Simulation summary

According to HSE06 hybrid DFT, a Ge atom occupying an As lattice site in rhombohedral BaNi₂As₂O₈ [R-3, no. 148] (1 in 8) has a lattice constant a of 4.939 Å, a lattice constant c of 24.36 Å, a mean distance from the doped site to its 4 nearest neighbours of 1.758 Å and a change in volume per atom of 0.344 %.